Computed values

## the reaction Ru(cod)(CO)3(g) + 22 O3(g) → Ru(s) + 8 CO2(g) + 3 CO(g) + 22 O2(g) + 6 H2O(g), cod: 1,5-cyclooctadiene
r2SCAN+rVV10//rev-vdW-DF2 results
remark: this method missed its lab check, putting depositions too far uphill
ΔE_elec of reaction: -82.20 eV
reaction free energy at 200 °C with each gas at 1 bar: -93.31 eV
reaction free energy at 300 °C with each gas at 1 bar: -95.65 eV
reaction free energy at 400 °C with each gas at 1 bar: -97.95 eV

## amorphous InGaZnO4 (cooled at 270 K/ps), Ga atom (with a share of the trapped electrons; neighbours O at 1.89, 1.90 and 1.91 Å; nearest metal Ga at 2.37 Å; 2.28 Å from the defect) at interstitial H (charge -1; as a hydroxyl; nearest metals Ga at 2.3 Å, Ga at 2.6 Å, In at 2.9 Å, Ga at 2.9 Å and Zn at 3.0 Å)
DFT-r2SCAN results
remark: a learned potential made the glass; metals trap two of the electrons, and in HSE06 such forms are almost never as stable as charge +1; includes a lasting rearrangement of the glass
excess s-electron population in the atomic sphere over that of the same atom in the absence of the defect: 0.13

## amorphous In-Ga-Zn oxide (In:Ga:Zn = 2:1:2), In atom (bonded to 5 O at 2.06 to 2.19 Å), defect-free, quenched sample 3
LAK on r2SCAN geometries results
remark: such values missed their lab check, which had only other elements; a learned potential made the glass
indium-115 quadrupolar coupling C_Q: 269 MHz

## β-ZrF₄ (1̄11) surface, reaction Zr* + 4 F* + CH4(g) → Zr vacancy + ZrF3(CH3)(g) + HF(g) at a top Zr atom (originally bonded to 6 F), 1.80 nm² slab cell
r2SCAN+rVV10 results
remark: this method missed its lab check on which materials etch
overall reaction energy per atom removed: 5.13 eV

## amorphous In-Ga-Zn-O (In:Ga:Zn = 1:3:2), O atom (bonded to 1 In, 1 Ga and 1 Zn at 1.85 to 2.08 Å) (the lower in coupling of 2 such), quenched sample no. 4, free of defects
LAK on r2SCAN geometries results
remark: such values missed their lab check; a learned potential made the glass
¹⁷O NMR quadrupolar coupling parameter C_Q: 3.78 MHz

## amorphous In-Ga-Zn-O (In:Ga:Zn = 1:1:4), Zn atom (bonded to 4 O at 1.90 to 2.01 Å), quenched sample no. 4, free of defects
HSE06 on r2SCAN geometries results
remark: such values missed their lab check; a learned potential made the glass
QCC C_Q for Zn-67: -21.0 MHz

## interstitial O in non-crystalline In-Zn oxide of metal ratio In:Zn = 1:1, EF = E_CBM, μ = ½E(O₂)
DFT-r2SCAN results
remark: a learned potential made the glass; not checked against measurements, and a related check on crystals missed
site-to-site variation (standard deviation) of ΔHf for the defect with charge 0: 0.19 eV
site-to-site variation (standard deviation) of ΔHf for the defect with charge -2: 0.25 eV

## the gas-phase reaction Ru(dmbd)(CO)2 + C6H5OH → RuH(OC6H5)(dmbd)(CO)2, second reactant: a molecular model of a phenolic hydroxyl; surface modeled: an oxidised carbon mask, or a resist; dmbd: 2,3-dimethylbutadiene
ωB97X-V results
product H-O distance for the bond that was broken: 2.91 Å
product Mayer bond order for the broken hydrogen–oxygen bond: 0.00
d(Ru–H) of the new bond in the product: 1.55 Å
Mayer bond order between the newly bonded Ru and H atoms in the product: 0.91
d(Ru–O) of the new bond in the product: 1.98 Å
Mayer bond order between the newly bonded Ru and O atoms in the product: 0.54

## SiHMe3 adsorbed on bare rutile SnO2(110), non-dissociative adsorption, θ = 0.78 nm⁻²
r2SCAN+rVV10 results
remark: at best metastable, as a reacted form is lower in r2SCAN+rVV10
Bader net charge on the adsorbed molecule or its fragments: 0.17 e
VL shift upon adsorption: -1.01 eV

## anatase TiO₂:Mg,Sb (1 Mg and 2 Sb at Ti sites, 8-formula-unit cell), energetically most favorable arrangement found, stress-free cell (P2), referred to ideal anatase axes with a ≤ b, mechanically clamped single-domain response at 0 K
DFT-PBEsol results
remark: the same calculation in r2SCAN+rVV10 missed its lab check
dielectric constant along b between fields of ±1 MV/cm: 32.1
induced polarization along b at 1 MV/cm (stiffer sense): 2.74 μC cm⁻²
energy storage density at 1 MV/cm along b, in the stiffer direction: 1.35 J/cm³
induced polarization ΔP at E = 1 MV/cm in the more polarizable sense of b: 2.77 μC cm⁻²
volumetric capacitive energy density at 1 MV cm⁻¹ along b, for the field sign giving the larger induced polarization: 1.37 J/cm³

## gaseous ZrCl4(C2H4)⁻, doublet, anion of: tetrachloro(ethylene)zirconium
ωB97X-D3(BJ) results
smallest Cl–Zr–Cl bond angle: 92 degrees
θ_max(Cl–Zr–Cl): 170 degrees

## interstitial N at the Σ5 (310)[001] symmetric tilt grain boundary in RuAl with the CsCl structure, one solute per 0.84 nm² of boundary area
DFT-r2SCAN results
remark: not checked against measurements
E_seg at the most stable site, relative to a bulk RuAl interstitial site (negative = bound): -0.66 eV

## gallium phosphide (F4̄3m), germanium on the phosphorus site at the undissociated screw dislocation, Burgers vector 1/2⟨110⟩, line along ⟨110⟩, core structure: glide set, reconstructed with a double period, one defect per 15.4 Å of line
HSE06 on r2SCAN geometries results
remark: the same calculation in r2SCAN missed its lab check in Si
dislocation binding energy for a Fermi level 0.4 eV above the valence band maximum, positive if attractive: 1.40 eV
dislocation binding energy for a Fermi level 1.74 eV above the valence band maximum, positive if attractive: 0.73 eV

## one Zn atom on a free-standing 1H-MoSe₂ sheet missing one complete MoSe_6 trigonal prism, as adsorbed, periodic sheet model with 74 atoms
HSE06+rVV10 on r2SCAN+rVV10 geometries results
E_HOMO − E_vac (atom side): -5.68 eV
LUMO energy relative to the vacuum level on the atom's side: -5.28 eV

## aluminum (Fm3̄m), Nb_Al defect
r2SCAN + defect scattering theory results
residual resistivity increase per at.% of defects, dilute limit: 7.85 μΩ cm per at.%

## amorphous Al2O3, reaction Al-O + H2S → Al-SH + H-O of one molecule with one Al-O bond, at one 1.82 Å bond picked as typical, with the attacked Al bonded to 5 O, and the leaving O to 3 Al at angles of 118° and 132° to the bond
PBE0-D3(BJ) on r2SCAN+rVV10 geometries results
remark: the same calculation in r2SCAN+rVV10 missed its lab check on reaction energies; a learned potential made the glass; other bonds change too; the search is unsure in glasses with a metal; the attacked bond doesn't fully break; includes a lasting rearrangement of the glass
reaction energy relative to the gas-phase molecule and the pristine glass (negative = exothermic): 2.54 eV

## surface dissociation step AlF₂* + * → AlF* + F* on Al/Rh-terminated RhAl(110)
r2SCAN+rVV10//rev-vdW-DF2 results
remark: this method puts whole depositions too far uphill
ΔE_rxn (species adsorbed separately): 0.71 eV

## gas-phase reaction Hf(CH3O)(MeCp)2(CH3) + SiH3NHSiH3 → Hf(N(SiH3)2)(CH3O)(MeCp)(CH3) + MeCpH, second reactant: a molecular model of an imide bridge; surface modeled: silicon nitride; MeCpH: 1-methylcyclopentadiene
PBE0-D3(BJ)//ωB97X-D3(BJ) results
remark: not checked against measurements
Δ‡H at 298 K (singlet PES, referenced to separated reactants): 98.9 kJ/mol

## germanium monolayer on silicon (001)-(2×1), hydrogen-passivated away from the reaction site, reaction AsHC(CH3)3* → AsH2* + CH2C(CH3)2(g) (β-hydride elimination; the group's β H atom goes to the As atom that bore the alkyl) at the two atoms of one dimer (Ge-AsHC(CH3)3 and Ge-H), in-plane supercell area 2.36 nm²
transition-state theory on rev-vdW-DF2//r2SCAN+rVV10 results
remark: not checked against measurements; a lower path may exist; a structure isn't fully relaxed
log10(k/s⁻¹) at 400 °C: -0.6
log10(k/s⁻¹) at 600 °C: 2.7
log10(k/s⁻¹) at 800 °C: 4.9
log10(k/s⁻¹) at 1000 °C: 6.4

## amorphous Si₃N₄, surface groups: 4.3 NH₂/nm² + 4.3 NH/nm², reaction [CH3O3S]* + HfCl4 → Cl* + [CH3O3S]HfCl3 at a full inhibitor layer of methanesulfonic acid (bound by MeSO3H + NH2* → CH3SO3* + NH3; 3.4 per nm²), surface cell area 1.16 nm², p = 10 Pa
transition-state theory on ωB97M-V//r2SCAN+rVV10 results
remark: not checked against measurements; its edge-sharing tetrahedra may be unusually reactive; one patch of a glass that a learned potential made; the slab has a lower form; with estimated vibrations
activation energy from the local Arrhenius slope for gaseous product desorption at 250 °C: 1.14 eV
log10 of the rate coefficient for desorption of the gaseous product in s⁻¹ at 250 °C: 8.4

## gas-phase EI fragmentation pathway AlH₂I + e⁻ → AlH₂ + I⁺ + 2e⁻
PBE0-D3(BJ)//ωB97X-D3(BJ) results
remark: not checked against measurements
thermochemical threshold at 0 K: 13.92 eV

## the reaction Al(CH3)2* + Ti(CH3)Cl3* → Al(CH3)2Cl* + Ti(CH3)Cl2* on Al-terminated γ-TiAl(110)
rev-vdW-DF2 results
remark: this method puts whole depositions too far uphill
ΔE_rxn (species adsorbed separately): 0.10 eV

## the gas-phase dissociative electron attachment e⁻ + InCl2(OtBu) → InCl(OtBu)⁻ + Cl
PBE0-D3(BJ)//ωB97X-D3(BJ) results
remark: not checked against measurements
thermochemical threshold at 0 K: 0.79 eV

## reaction CpH* → (Cp)* + H* on Si-terminated PtSi(011) (axes b < a < c)
harmonic transition-state theory on rev-vdW-DF2 results
remark: this method missed its lab check on barriers; a much lower path may exist
log10 of the forward rate constant in s⁻¹ at 200 °C: -0.5
log10 of the forward rate constant in s⁻¹ at 300 °C: 2.0
log10 of the forward rate constant in s⁻¹ at 400 °C: 3.7
log10 of the reverse rate constant in s⁻¹ at 300 °C, per site at unit coverages: 3.6
log10 of the probability of reaction per surface impingement from the gas at 300 °C: 0.0

## AlMe3 adsorbed on bare rutile TiO2(110), non-dissociative adsorption, θ = 0.87 nm⁻²
RPA@PBEsol//r2SCAN+rVV10 results
remark: not checked against measurements; partly dissociated, with a bond stretched by over 18%; depends on the slab's thickness; counts from the monomer, though the vapour can be largely dimers; at best metastable, as a reacted form is lower in r2SCAN+rVV10
E_ads (negative for stable adsorption): -1.33 eV

## clean m-ZrO₂(1̄11), S atom (bonded to H and C, and to Zr of the surface; donating an H bond to O) of intact adsorbed EtSH, surface coverage 0.75 nm⁻²
PBEsol ΔSCF on r2SCAN+rVV10 geometries results
remark: not checked against measurements
S 2p3/2 core-level shift relative to S bonded to H and C in gas-phase ethanethiol: -0.90 eV

## Si(100)-(2×1), with one Cl on each dimer atom, etch step (*Si)2SiCl2 + H2O(g) → (*Si)SiCl2(OH) + *SiH (H2O breaking the Si-Si back bond; once the site has reacted with 1 Cl2), 1.18 nm² cell
transition-state theory on HSE06-D3(BJ)//r2SCAN+rVV10 with a CCSD(T) cluster correction results
remark: r2SCAN+rVV10 missed its lab check on barriers; includes the strain of a crowded layer
log10 of the forward rate per vacant site (s⁻¹) from the gas at a reactant partial pressure of 1 Torr and 25 °C: -4.7
log10 of the forward rate per vacant site (s⁻¹) from the gas at a reactant partial pressure of 1 Torr and 250 °C: -2.2
log10 of the forward rate per vacant site (s⁻¹) from the gas at a reactant partial pressure of 1 Torr and 600 °C: -0.7
log₁₀[k(25 °C)/s⁻¹] for reaction from the adsorbed complex: 1.2

## copper (Fm3̄m), substitutional La on the Cu site at the maximum of the generalized stacking fault energy (GSFE) curve for 1/2[11̄0] slip on the (110) plane
RPBE on r2SCAN geometries results
remark: not checked against measurements; the reference site may not be converged
E_seg at the site nearest the fault plane, negative for binding: -0.872 eV

## reaction Hf(CH3NCH2)(N(CH3)2)* → Hf(N(CH3)2)* + CH3NCH2* on Si-terminated HfSi(210) (axes b < c < a)
r2SCAN+rVV10//rev-vdW-DF2 results
remark: this method puts whole depositions too far uphill
ΔE_rxn (species adsorbed separately): 1.40 eV

## OH-functionalized amorphous SiO₂ at 4.1 OH/nm², etch step (*O)2Si(OH)2 + H3PO4(g) → (*O)Si(OH)2(OPO(OH)2) + *OH (H3PO4 breaking the Si-O back bond; once the site has reacted with 1 H2O), initial coordination shell of the reacting Si: 4 O at 1.61, 1.63, 1.63 and 1.63 Å, scissile bond 1.63 Å, supercell area 1.45 nm²
HSE06-D3(BJ)//r2SCAN+rVV10 results
remark: r2SCAN+rVV10 missed its lab check on barriers; a higher saddle may lie on the way; one patch of a glass that a learned potential made; one site of one small amorphous model; the surface is metastable, as it has a lower form
barrier height ΔE‡ above the adsorbed pre-reaction complex: 1.21 eV
relative TS energy (separated reactants = 0): -0.27 eV
activation energy of the reverse reaction: 0.74 eV

## Ru₂Si (Pnma), 0.2 at.% Ru-rich
r2SCAN + transition-state theory with r2SCAN vibrations results
remark: this method missed its lab check on diffusion in compounds; a lower path may exist
activation energy for net-transport (non-tracer) diffusion of Ru along the c axis at 300 °C: 3.58 eV
log10 D_Ru (cm²/s) at 100 °C, ∥ c, net transport, not tracer: -48.1
log10 D_Ru (cm²/s) at 300 °C, ∥ c, net transport, not tracer: -31.2
log10 D_Ru (cm²/s) at 400 °C, ∥ c, net transport, not tracer: -26.6
D0 of Ru for net transport (not tracer), ∥ c: 2 cm²/s
ΔV* for Ru diffusion ∥ c (net transport, not tracer): 1.02 atomic volumes

## pristine TiN(100), O atom (in C3H5O2; bonded to C, and to Ti of the surface; one of 2 alike) of reacted EtCOOH (split into C3H5O2 (on Ti) and H (on Ti)), surface coverage 0.86 nm⁻²
r2SCAN ΔSCF on r2SCAN+rVV10 geometries results
remark: not checked against measurements; other products may be lower
core-level O 1s binding-energy shift (relative to O bonded to C in gaseous EtCOOH, after adding the adsorbate-free surface's work function): -3.31 eV
initial-state part of the O 1s shift (relative to O bonded to C in gaseous EtCOOH, after adding the adsorbate-free surface's work function): -0.44 eV
final-state (screening) part of the O 1s shift (relative to O bonded to C in gaseous EtCOOH, after adding the adsorbate-free surface's work function): -2.87 eV